r2SCAN run on monoclinic rubidium gallium iodide (RbGaI3) in P21/c, No. 14 finished: modulus of rigidity (G) = 3 GPa, Young modulus = 8 GPa
Meep, on r2SCAN run on Nd3Ni2Sn7 in Cmmm finished: wire-grid polarizer extinction ratio at 193 nm = 14.0 dB, TM transmittance of the wire-grid polarizer at 193 nm = 30 %
HSE06 run on Rb3AuGe4 in Pmmn finished: computed bandgap energy = 1.31 eV
r2SCAN run on monoclinic magnesium cobalt niobium oxide (Mg2CoNb2O8) in C2/c, No. 15 finished: K0 = 154 GPa
r2SCAN run on monoclinic Sc5 Se5 Si1 in Cm, No. 8 finished: crystal density = 4.42 g/cm^3, cohesive energy Ec = 5.12 eV per atom, electronic DOS g(EF) = 0.256 per eV per atom
HSE06 run on zircon-type SmVO4 (remark: 4f levels left out) finished: computed direct gap Eg^dir = 4.51 eV, computed Eg^SOC = 4.51 eV
perturbation theory (r2SCAN) run on MgGeAs2 in I-42d finished: optical dielectric constant (AMSET input) = 10.0
r2SCAN+rVV10 run on trigonal bismuth tin selenide (Bi2Sn2Se5) in P-3m1, No. 164 finished: modulus of rigidity (G) = 24 GPa, Young modulus = 59 GPa
linear response in r2SCAN run on tetragonal NbTcAl intermetallic in P4/nmm, No. 129 finished: λ = 0.20
r2SCAN, for the best-conducting or the mean polarisation run on orthorhombic zirconium gallium sulfide (Zr4Ga2S) in Pbam, No. 55 (remark: above a zero of ε1 at 1.67 eV that is too damped to count) finished: first plasmon energy Ep (best-conducting or mean polarisation) = 17.23 eV
r2SCAN run on LaNi4Rh in Cmmm finished: second-highest principal plasma energy divided by the highest = 0.90, solar absorptance of a flat surface = 37 %, T_vis (daylight, 10 nm thick film) = 19 %, quasi-static Q_LSPR (−ε1/ε2) at 633 nm = 0.20, reflectivity at 633 nm = 63 %, polarization-dependent reflectance difference (633 nm) = 2 points
r2SCAN+rVV10, with independent particles run on trigonal Mg2CdBi2 intermetallic in P3m1, No. 156 finished: extinction coefficient k of the film at 193 nm = 2.05, n_film(193 nm) = 0.63
r2SCAN run on Ta5Se4 in I4/m finished: E_form = -0.55 eV per atom
r2SCAN run on Ir5Ge7 in I4mm finished: modulus of rigidity (G) = 67 GPa, Young modulus = 179 GPa
r2SCAN run on Au2HgIn2Sn in R3m, (01-15) surface finished: E_surf = 0.58 J m⁻²
r2SCAN run on monoclinic MoAl4 intermetallic in Cm, No. 8 finished: modulus of rigidity (G) = 81 GPa, Young modulus = 198 GPa